compound, case, method, remark, result
amorphous HfO2 with 6.7 OH per nm², "reaction O-H* + HfI4 → O-HfI3* + HI at a full inhibitor layer of bis(dimethylamino)dimethylsilane (bound by SiMe2(NMe2)2 + H* → SiC4H12N* + C2H7N; 1.7 per nm²), 1.19 nm² cell, gas at 10 Pa", transition-state theory on ωB97M-V//r2SCAN+rVV10, not checked against measurements; includes a rearrangement of the surface; one patch of a glass that a learned potential made; other bonds change too; with estimated vibrations, kB T² d ln k_des/dT for the gaseous product at 250 °C 0.33 eV; log10 k_des (k_des in s⁻¹) for the gaseous product at 250 °C 12.4
the Si vacancy on Si-terminated MnP-type NiSi(101), top atoms shifted to the lowest form found in the cut's own cell, DFT (r2SCAN), not checked against measurements; this form of the face wouldn't be stable in equilibrium, "E_f,eff (300 °C, stoichiometric bulk reference) 0.64 eV"
indium monoarsenide (InAs), cadmium substituting for indium, r2SCAN+rVV10 with HSE06 band edges, this method missed its lab check, highest thermodynamically stable charge state 0.00 e; lowest stable charge state -1 e
reduced-density amorphous SiO2, one Xe atom, transition-state theory on r2SCAN+rVV10, "not checked against measurements; the glass is a bond-switching model; uncertain by an order of magnitude or more; a real film may be far more permeable; in some cells the top is approximate, as no saddle converged", "5-cell median of log₁₀ permeability at 200 °C in the dilute limit, with permeability in mol·m/(m²·s·Pa) -18.7; 5-cell median of log₁₀ permeability at 400 °C in the dilute limit, with permeability in mol·m/(m²·s·Pa) -17.4; 5-cell median of log₁₀ permeability at 900 °C in the dilute limit, with permeability in mol·m/(m²·s·Pa) -16.0"
single Cr atom on freestanding pristine monolayer ZrS2 in the 1T phase, where it lands, r2SCAN+rVV10, -, Bader charge of Cr 1.00 e; Hirshfeld spin moment of Cr 3.89 μB; total magnetization 4 μB; shortest Cr–S interatomic distance 2.32 angstrom; shortest Cr–Zr interatomic distance 3.14 angstrom
the gas-phase reaction Si(NMe2)(OH)3 → Si(OH)3 + NMe2, -, a collision-limit estimate on ωB97M-V//PBE0-D3(BJ), not checked against measurements, upper limit of log10 k∞ (k∞ in s⁻¹) at 200 °C -27.8; upper limit of log10 k∞ (k∞ in s⁻¹) at 300 °C -19.5; upper limit of log10 k∞ (k∞ in s⁻¹) at 400 °C -13.7
zinc blende ZnO with Be on 25% of the cation sites, "stress-free, one quasi-random Zn36Be12O48 cell", DFT-PBEsol, not checked against measurements, a-axis lattice parameter 4.352 angstrom
gas-phase electron-impact dissociative ionization e + TeO2Cl2 → TeOCl2⁺ + O + 2e, -, PBE0-D3(BJ)//ωB97X-D3(BJ), not checked against measurements, thermochemical reaction threshold ΔE(0 K) 12.07 eV
amorphous In-Zn oxide (In:Zn = 1:1), "O atom (bonded to 1 In and 2 Zn; 3.40 Å from the defect) at an O vacancy holding one H (charge +1; as H on metal; the missing O was bonded to 3 In and 1 Zn; nearest metals In at 2.0 Å, In at 2.3 Å, In at 2.5 Å, Zn at 2.6 Å and Zn at 2.6 Å)", DFT (r2SCAN), "not checked against measurements; a learned potential made the glass; without the cell's charged background, about 0.2 eV higher per unit of positive charge; with the core hole its sign may differ", initial-state O 1s core-level shift (CLS) from the mean O binding energy in the defect-free film -0.39 eV; initial-state O 1s core-level binding energy shift relative to the same atom in the defect-free structure -0.03 eV
CH3N(a) → CH3(a) + N(a) step on the C49-TiSi2(021) slab terminated by Si (bulk cell with a < c < b), -, RPBE//rev-vdW-DF2, -, activation energy from the adsorbed reactant 1.76 eV
the reaction ring-C6* → chain-C6* on Mo(110), "chain-C6: a chain of bare carbon atoms, ring-C6: a ring of bare carbon atoms", rev-vdW-DF2, "this method missed its lab check; the saddle has no imaginary mode on a rigid slab; the barrier may be too low, as DFT didn't follow the whole path", activation energy from the adsorbed reactant 0.75 eV
bare α-Al2O3(0001), "Si atom (in C4H12NSi; bonded to 2 C and N, and to O of the surface) of reacted SiMe2(NMe2)2 (split into C4H12NSi (on Al and O) and C2H6N (on Al)), coverage 0.73 per nm²", r2SCAN+rVV10, other products may be lower, d(Si–C) 1.86 angstrom; d(Si–N) 1.88 angstrom; silicon–oxygen bond distance to the surface 1.69 angstrom; vertical position with respect to the top non-H surface atom prior to adsorption 2.1 angstrom